{"compound": "alpha-platinum(IV) oxide", "space_group": "P6₃mc", "method": "PET-OMat-S+D3(BJ) (machine-learned potential)", "volume [Å³/atom]": 12.0}